Simulation summary

single ruthenium adatom at the B-type step edge, with its triangular microfacet, on iridium (111) by transition-state theory on RPBE with r2SCAN+rVV10's prefactor (remark: the same calculation in r2SCAN+rVV10 missed its lab check on barriers; functionals disagree on its spin) → step-down hop rate per path at 25 °C 4.3e+07 s⁻¹, step-down hop rate per path at 100 °C 3.6e+08 s⁻¹, step-down hop rate per path at 250 °C 4.1e+09 s⁻¹, step-down hop rate per path at 400 °C 1.6e+10 s⁻¹
a single Rh adatom at a B step (with a triangular microfacet), with Sn in every second site of its edge, of Rh(111) by transition-state theory on PBEsol (remark: the same calculation in r2SCAN+rVV10 missed its lab check on barriers; the adatom is metastable, as it's lower once it enters or rearranges the surface; the added element's arrangement is assumed) → step-down hop rate per path at 25 °C 0.013 s⁻¹, step-down hop rate per path at 100 °C 8.7 s⁻¹, step-down hop rate per path at 250 °C 14000 s⁻¹, step-down hop rate per path at 400 °C 880000 s⁻¹
a single Ru adatom at a B step (with a triangular microfacet), with In in every third site of its edge, of Ru(0001) by transition-state theory on RPBE with PBEsol's prefactor (remark: the same calculation in r2SCAN+rVV10 missed its lab check on barriers; the adatom is metastable, as it's lower once it enters or rearranges the surface; functionals disagree on its spin; the added element's arrangement is assumed) → step-down hop rate per path at 25 °C 1.3 s⁻¹, step-down hop rate per path at 100 °C 380 s⁻¹, step-down hop rate per path at 250 °C 260000 s⁻¹, step-down hop rate per path at 400 °C 9.6e+06 s⁻¹
single Co atom adsorbed at an A-type, square-microfaceted step of Cu(111) by transition-state theory on PBEsol with r2SCAN+rVV10's prefactor (remark: the same calculation in r2SCAN+rVV10 missed its lab check on barriers) → step-down hop rate per path at 25 °C 0.15 s⁻¹, step-down hop rate per path at 100 °C 68 s⁻¹, step-down hop rate per path at 250 °C 72000 s⁻¹, step-down hop rate per path at 400 °C 3.4e+06 s⁻¹
single molybdenum adatom at the B-type step edge, with its triangular microfacet, on gold (111) by transition-state theory on PBEsol with r2SCAN+rVV10's prefactor (remark: the same calculation in r2SCAN+rVV10 missed its lab check on barriers; the adatom is metastable, as it's lower once it enters or rearranges the surface) → step-down hop rate per path at 25 °C 2400 s⁻¹, step-down hop rate per path at 100 °C 150000 s⁻¹, step-down hop rate per path at 250 °C 1.6e+07 s⁻¹, step-down hop rate per path at 400 °C 2.1e+08 s⁻¹
Al/Al(111), single adatom at an A-type step with alternating Al and Ge edge atoms by transition-state theory on PBEsol with r2SCAN+rVV10's prefactor (remark: the same calculation in r2SCAN+rVV10 missed its lab check on barriers; the adatom is metastable, as it's lower once it enters or rearranges the surface; the added element's arrangement is assumed) → step-down hop rate per path at 25 °C 660000 s⁻¹, step-down hop rate per path at 100 °C 1.4e+07 s⁻¹, step-down hop rate per path at 250 °C 4.7e+08 s⁻¹, step-down hop rate per path at 400 °C 3.3e+09 s⁻¹
a single Ru adatom at a B step (with a triangular microfacet) of fcc Co(111) by transition-state theory on r2SCAN+rVV10 with RPBE's prefactor (remark: this method missed its lab check on barriers) → step-down hop rate per path at 25 °C 4.1e-07 s⁻¹, step-down hop rate per path at 100 °C 0.0024 s⁻¹, step-down hop rate per path at 250 °C 46 s⁻¹, step-down hop rate per path at 400 °C 11000 s⁻¹
Mg adatom at a close-packed Mo(110) step by transition-state theory on r2SCAN+rVV10 (remark: this method missed its lab check on barriers; the slab's magnetism may be an artefact) → step-down hop rate per path at 25 °C 140 s⁻¹, step-down hop rate per path at 100 °C 18000 s⁻¹, step-down hop rate per path at 250 °C 4.6e+06 s⁻¹, step-down hop rate per path at 400 °C 9.9e+07 s⁻¹